DFT results

crystal, case, method, remark, result
InGaZnO₄ in a low-density amorphous state at 5.53 g/cm³, "no defects, quench #1", HSE06 ΔSCF on r2SCAN geometries, such values missed their lab check; a learned potential made the glass, Δ(ΔBE) vs. crystalline In₂O₃ (mean O 1s BE minus mean In 3d BE) -0.03 eV; avg. O 1s − Ga 2p BE separation shift (sample minus β-Ga₂O₃ crystal) -0.38 eV; Δ(ΔBE) vs. crystalline ZnO (mean O 1s BE minus mean Zn 2p BE) -0.40 eV
amorphous SiO2 with 4.1 OH per nm², "reaction O-H* + Hf(NMe2)4 → O-Hf(NMe2)3* + HNMe2 (Hf(NMe2)4 = tetrakis(dimethylamido)hafnium) at a full inhibitor layer of trimethoxy(phenyl)silane (bound by SiPh(OMe)3 + H* → SiC8H11O2* + CH4O; 2.1 per nm²), 1.45 nm² cell, gas at 10 Pa", transition-state theory on rev-vdW-DF2//r2SCAN+rVV10, not checked against measurements; one patch of a glass that a learned potential made; the slab has a lower form; the top may be a constrained point on the way into the layer; with estimated vibrations, "log10 of the net rate per site in s⁻¹ at 150 °C, ignoring competing reactions -8.8; log10 of the net rate per site in s⁻¹ at 250 °C, ignoring competing reactions -8.5; log10 of the net rate per site in s⁻¹ at 350 °C, ignoring competing reactions -8.2"